First-principles data

r2SCAN meta-GGA run on RuNiSi4 (P4/mmm), (101) surface, 12.7 Å film (remark: doubtful: the cells may differ in a second way, such as a distortion that only some of them made, so their differences needn't come from the stated change) finished: surface energy per unit area = 1.07 J/m²
DFT (PBE) run on orthorhombic NiCo2Si6(100) surface (Immm), film 3.8 angstroms in thickness finished: surface energy per unit area = 1.51 J/m²